1. LuNiIn2 in Cmcm: DFT-PBEsol enthalpy of formation -0.4 eV atom⁻¹